DFT-r2SCAN predicts that Mg2 Na4 S3 Se1 in #1 has a formation energy of -1.32 eV/atom. RPBE gives Al1 Ga1 O3 in #155 (remark: doubtful: it includes the strain energy of another functional's geometry) a formation energy of -2.20 eV/atom. PET-OMat-S (machine-learned potential) gives Cs1 I6 Rb1 Sn1 in #216 a formation energy of -1.03 eV/atom. PET-OMAD-S (machine-learned potential) predicts that Ru2 W1 in #227 has a formation energy of 0.37 eV/atom. DFT-PBE gives Mn6 O2 Pt1 Ru1 in #123 (remark: doubtful: it includes the strain energy of another functional's geometry) a formation energy of -0.41 eV/atom. In the lab, LaS2 (phase not stated) shows a formation enthalpy of -656 kJ/mol (298 K). DFT-PBEsol predicts that lanthanum disulphide in #129 has a formation energy of -1.86 eV/atom. MACE-MPA-0 (machine-learned potential) gives C2 Hf1 Si1 in #156 a formation energy of -0.08 eV/atom. PET-MAD-S 1.6 (machine-learned potential) predicts that SnGeSeTe in P4/mmm has a formation energy of -0.17 eV/atom. SevenNet-l3i5 (machine-learned potential) gives Ag2 Au1 In1 Pd1 in #160 a formation energy of -0.10 eV/atom. Experimentally, MgO (periclase, Fm-3m) has a formation enthalpy of -143.84 kcal/mol. RPBE gives magnesium monoxide in #223 a formation energy of -2.54 eV/atom. DFT (LDA) predicts that As1 Mn2 Na2 Sb1 in #99 (remark: doubtful: it includes the strain energy of another functional's geometry) has a formation energy of -0.25 eV/atom. WC predicts that Cd5 S1 Se4 in #119 has a formation energy of -0.58 eV/atom.